Computed values

| Crystal | Space group | Case | Functional | Remark | Result |
|---|---|---|---|---|---|
| monoclinic HfO$_{2}$ | No. 14 | complex of a lutetium dopant on a hafnium site and a tin dopant on a hafnium site (Lu$_{\mathrm{Hf}}$–Sn$_{\mathrm{Hf}}$), charge 0, spin 1/2, about C1 symmetry, nucleus: O with 3 Hf at 2.15 to 2.21 Å and 1 O at 2.24 Å, with the most spin | DD-PBE0 on HSE06 geometries | - | Fermi contact hyperfine coupling a$_{iso}$ of ¹⁷O -54.0 MHz; anisotropic part b of the ¹⁷O hyperfine interaction (A∥ = a$_{iso}$ + 2b) -90.5 MHz; ¹⁷O quadrupole coupling constant -9.30 MHz; Voronoi spin population of the atom 0.563 electrons |
| zircon-type HfSiO$_{4}$ | - | complex of an aluminum dopant on a silicon site and a lanthanum dopant on a hafnium site (Al$_{\mathrm{Si}}$–La$_{\mathrm{Hf}}$), charge -1, spin 1/2, about C1 symmetry, nucleus: O with 1 Al at 1.69 Å, 1 Hf at 2.02 Å and 1 La at 2.35 Å, 2.47 Å from the atom with the most spin | DD-PBE0 on HSE06 geometries | - | Fermi contact hyperfine coupling a$_{iso}$ of ¹⁷O -8.00 MHz; anisotropic part b of the ¹⁷O hyperfine interaction (A∥ = a$_{iso}$ + 2b) -18.8 MHz; ¹⁷O quadrupole coupling constant 2.68 MHz; Voronoi spin population of the atom 0.104 electrons |
| hexagonal La$_{2}$O$_{3}$ | No. 164 | iron dopant on a lanthanum site (Fe$_{\mathrm{La}}$), charge +1, spin 3, about Cs symmetry, nucleus: O with 1 Fe at 1.91 Å and 3 La at 2.50 to 2.62 Å, 1.91 Å from the atom with the most spin | r2SCAN on HSE06 geometries | in a test radical the isotropic part was over 25% off the all-electron value | Fermi contact hyperfine coupling a$_{iso}$ of ¹⁷O -9.66 MHz; anisotropic part b of the ¹⁷O hyperfine interaction (A∥ = a$_{iso}$ + 2b) -0.97 MHz |
| monoclinic ZrO$_{2}$ | - | complex of a gallium dopant on a zirconium site and a lanthanum dopant on a zirconium site (Ga$_{\mathrm{Zr}}$–La$_{\mathrm{Zr}}$), charge -1, spin 1/2, about C1 symmetry, nucleus: O with 1 Ga at 1.93 Å, 1 O at 2.12 Å, 1 Zr at 2.13 Å and 1 La at 2.48 Å, 2.12 Å from the atom with the most spin | DD-PBE0 on HSE06 geometries | this charge is never the stable one | Fermi contact hyperfine coupling a$_{iso}$ of ¹⁷O -63.3 MHz; anisotropic part b of the ¹⁷O hyperfine interaction (A∥ = a$_{iso}$ + 2b) -75.2 MHz; Voronoi spin population of the atom 0.465 electrons |
| C | Fd-3m | Mg on C's site next to O on C's site, charge -1, spin 1/2, about Cs symmetry, nucleus: O with 2 C at 1.42 Å and 1 Mg at 1.75 Å, part of the defect, 2.06 Å from the atom with the most spin | DFT-HSE06 | - | Fermi contact hyperfine coupling a$_{iso}$ of ¹⁷O -193 MHz; anisotropic part b of the ¹⁷O hyperfine interaction (A∥ = a$_{iso}$ + 2b) -13.0 MHz; ¹⁷O quadrupole coupling constant -12.5 MHz; EFG asymmetry parameter η 0.65; Voronoi spin population of the atom 0.090 electrons; site-projected net spin of s character (PAW sphere) 0.020 electrons |
| c-In$_{2}$O$_{3}$ | - | osmium dopant on an indium site (Os$_{\mathrm{In}}$), charge +3, spin 1, on the In site with 6 O at a mean 2.19 Å, about C2 symmetry, nucleus: O with 1 Os at 2.08 Å and 3 In at 2.16 to 2.30 Å, 2.08 Å from the atom with the most spin, mean of 2 alike | PBEsol on HSE06 geometries | - | Fermi contact hyperfine coupling a$_{iso}$ of ¹⁷O 1.00 MHz; anisotropic part b of the ¹⁷O hyperfine interaction (A∥ = a$_{iso}$ + 2b) -2.25 MHz; ¹⁷O quadrupole coupling constant -2.41 MHz; Voronoi spin population of the atom 0.034 electrons |
| HfZrO$_{4}$ | No. 7 | complex of an aluminum dopant on a zirconium site and a tungsten dopant on a hafnium site (Al$_{\mathrm{Zr}}$–W$_{\mathrm{Hf}}$), polar orthorhombic phase, Hf and Zr in alternate (001) planes, charge -3, spin 1, about C1 symmetry, nucleus: O with 1 Hf at 2.03 Å, 1 Zr at 2.08 Å and 1 W at 2.10 Å, 2.1 Å from the atom with the most spin | DD-PBE0 on HSE06 geometries | - | Fermi contact hyperfine coupling a$_{iso}$ of ¹⁷O 2.95 MHz; anisotropic part b of the ¹⁷O hyperfine interaction (A∥ = a$_{iso}$ + 2b) 2.35 MHz; Voronoi spin population of the atom 0.074 electrons |
| tetragonal ZrSiO$_{4}$ | No. 141 | complex of an aluminum dopant on a silicon site and a fluorine dopant on an oxygen site (Al$_{\mathrm{Si}}$–F$_{\mathrm{O}}$), charge -1, spin 1/2, about Cs symmetry, nucleus: O with 1 Si at 1.62 Å and 2 Zr at 2.14 to 2.27 Å, 2.27 Å from the atom with the most spin | PBEsol on HSE06 geometries | - | Fermi contact hyperfine coupling a$_{iso}$ of ¹⁷O 1.39 MHz; anisotropic part b of the ¹⁷O hyperfine interaction (A∥ = a$_{iso}$ + 2b) -0.26 MHz; ¹⁷O quadrupole coupling constant -2.68 MHz; Voronoi spin population of the atom 0.005 electrons |
| cubic Y$_{2}$O$_{3}$ | - | nickel dopant on an yttrium site (Ni$_{\mathrm{Y}}$), charge 0, spin 1/2, on the Y site with 6 O at a mean 2.28 Å, about Ci symmetry, nucleus: O with 1 Ni at 2.00 Å and 3 Y at 2.32 to 2.37 Å, 2.0 Å from the atom with the most spin, mean of 2 alike | PBEsol on HSE06 geometries | - | Fermi contact hyperfine coupling a$_{iso}$ of ¹⁷O -5.54 MHz; anisotropic part b of the ¹⁷O hyperfine interaction (A∥ = a$_{iso}$ + 2b) 0.84 MHz; ¹⁷O quadrupole coupling constant -5.86 MHz; Voronoi spin population of the atom -0.007 electrons |
| rutile GeO$_{2}$ | - | iron dopant on a germanium site (Fe$_{\mathrm{Ge}}$), charge -1, spin 5/2, about D2h symmetry, nucleus: O with 3 Ge at 1.87 to 1.89 Å, 4.37 Å from the atom with the most spin, mean of 2 alike | DFT-HSE06 | - | Fermi contact hyperfine coupling a$_{iso}$ of ¹⁷O -1.55 MHz; anisotropic part b of the ¹⁷O hyperfine interaction (A∥ = a$_{iso}$ + 2b) -0.27 MHz; ¹⁷O quadrupole coupling constant 7.72 MHz; EFG asymmetry parameter η 0.08; Voronoi spin population of the atom 0.005 electrons; site-projected net spin of s character (PAW sphere) 0.001 electrons |
| sapphire (Al$_{2}$O$_{3}$) | - | complex of a germanium dopant on an aluminum site and a hafnium dopant on an aluminum site (Ge$_{\mathrm{Al}}$–Hf$_{\mathrm{Al}}$), charge +1, spin 1/2, about C3 symmetry, nucleus: O with 2 Al at 1.83 Å and 1 Hf at 2.06 Å, 2.34 Å from the atom with the most spin, mean of 3 alike | DD-PBE0 on HSE06 geometries | this charge is never the stable one | Fermi contact hyperfine coupling a$_{iso}$ of ¹⁷O -80.4 MHz; anisotropic part b of the ¹⁷O hyperfine interaction (A∥ = a$_{iso}$ + 2b) -18.4 MHz; ¹⁷O quadrupole coupling constant -2.52 MHz; Voronoi spin population of the atom 0.113 electrons |
| 4H-SiC | No. 186 | complex of a magnesium dopant on a silicon site and an oxygen interstitial (Mg$_{\mathrm{Si}}$–O$_{\mathrm{i}}$), 4H polytype, charge +1, spin 1/2, on the quasi-cubic site of Si, about C1 symmetry, nucleus: O with 1 C at 1.31 Å, 1 Si at 1.70 Å and 1 Mg at 1.99 Å, part of the defect, 2.96 Å from the atom with the most spin | r2SCAN on HSE06 geometries | rough, as it's sensitive to the k-mesh; in a test radical the isotropic part was over 25% off the all-electron value | Fermi contact hyperfine coupling a$_{iso}$ of ¹⁷O 4.57 MHz; anisotropic part b of the ¹⁷O hyperfine interaction (A∥ = a$_{iso}$ + 2b) -2.02 MHz |
| alpha-quartz SiO$_{2}$ | No. 154 | complex of a carbon dopant on a silicon site and a zirconium dopant on a silicon site (C$_{\mathrm{Si}}$–Zr$_{\mathrm{Si}}$), charge -1, spin 1/2, about C1 symmetry, nucleus: O with 1 C at 1.37 Å and 1 Si at 1.62 Å, 1.37 Å from the atom with the most spin | DFT-HSE06 | a lower, rearranged state exists | Fermi contact hyperfine coupling a$_{iso}$ of ¹⁷O -5.17 MHz; anisotropic part b of the ¹⁷O hyperfine interaction (A∥ = a$_{iso}$ + 2b) -15.2 MHz; ¹⁷O quadrupole coupling constant -8.53 MHz; EFG asymmetry parameter η 0.59; Voronoi spin population of the atom 0.078 electrons; site-projected net spin of s character (PAW sphere) 0.001 electrons |
| zincite (ZnO) | - | complex of a silver dopant on a zinc site and a sodium dopant on a zinc site (Ag$_{\mathrm{Zn}}$–Na$_{\mathrm{Zn}}$), charge 0, spin 1, about Cs symmetry, nucleus: O with 3 Zn at 1.99 to 2.02 Å and 1 Ag at 2.10 Å, 2.1 Å from the atom with the most spin, mean of 2 alike | DFT-HSE06 | - | Fermi contact hyperfine coupling a$_{iso}$ of ¹⁷O -24.6 MHz; anisotropic part b of the ¹⁷O hyperfine interaction (A∥ = a$_{iso}$ + 2b) -27.8 MHz; ¹⁷O quadrupole coupling constant -6.17 MHz; EFG asymmetry parameter η 0.05; Voronoi spin population of the atom 0.355 electrons; site-projected net spin of s character (PAW sphere) 0.009 electrons |
| monoclinic Ga$_{2}$O$_{3}$ | - | complex of a lithium dopant on a gallium site and an oxygen vacancy defect (Li$_{\mathrm{Ga}}$–Vac$_{\mathrm{O}}$), charge -1, spin 1/2, on the O site with 3 Ga at a mean 1.91 Å and the Ga site with 6 O at a mean 2.00 Å, about C1 symmetry, nucleus: O with 3 Ga at 1.84 to 1.95 Å, 3.53 Å from the atom with the most spin | PBEsol on HSE06 geometries | this charge is never the stable one | Fermi contact hyperfine coupling a$_{iso}$ of ¹⁷O -14.4 MHz; anisotropic part b of the ¹⁷O hyperfine interaction (A∥ = a$_{iso}$ + 2b) -2.21 MHz; ¹⁷O quadrupole coupling constant 5.74 MHz; Voronoi spin population of the atom 0.019 electrons |
| cubic MgO | No. 225 | complex of a gallium dopant on a magnesium site and a magnesium vacancy defect (Ga$_{\mathrm{Mg}}$–Vac$_{\mathrm{Mg}}$), charge 0, spin 1/2, about Cs symmetry, nucleus: O with 6 Mg at 2.08 to 2.14 Å, 2.93 Å from the atom with the most spin | r2SCAN on HSE06 geometries | HSE06, which gave the structure, may spread the hole too far; in a test radical the isotropic part was over 25% off the all-electron value | Fermi contact hyperfine coupling a$_{iso}$ of ¹⁷O -4.79 MHz; anisotropic part b of the ¹⁷O hyperfine interaction (A∥ = a$_{iso}$ + 2b) -6.84 MHz |
| tetragonal SrTiO3 | I4/mcm | Os on Ti's site, charge -1, spin 1/2, about C4h symmetry, nucleus: O with 2 Ti at 1.94 to 1.98 Å and 2 Sr at 2.67 to 2.70 Å, 4.26 Å from the atom with the most spin, mean of 4 alike | DD-PBE0 on HSE06 geometries | some of the distortion may be the host's own | Fermi contact hyperfine coupling a$_{iso}$ of ¹⁷O -0.51 MHz; anisotropic part b of the ¹⁷O hyperfine interaction (A∥ = a$_{iso}$ + 2b) -0.62 MHz; ¹⁷O quadrupole coupling constant -0.98 MHz; Voronoi spin population of the atom 0.004 electrons |